- tetragonal BaNb4O6 [P4/mmm]: DFT (r2SCAN) net magnetic moment μ 0.00 Bohr magnetons per atom